Computed values

We ran PET-OMAD-S (machine-learned potential) on La-site Y in CaLa<sub>2</sub>Pd<sub>3</sub> (#123) (1/8 substitution) and found that its substitution energy is 0.02 eV.
We ran vdW-DF2 on a Mg<sub>4</sub>AgGa<sub>5</sub>(110) slab (#123) (slab thickness = 4.2 Å) and found that its calculated band gap is 0.00 eV.
We ran r2SCAN+SOC on an InAl<sub>2</sub>NP<sub>2</sub>(100) slab (#119) (slab thickness = 3.7 Å) and found that its ionization energy is 4.87 eV.
When an atomically thin sheet of CuC<sub>4</sub>N<sub>2</sub>H<sub>4</sub>Cl<sub>2</sub> (#12) (number of layers: 1) is calculated with HISS, the calculated band gap is 3.58 eV.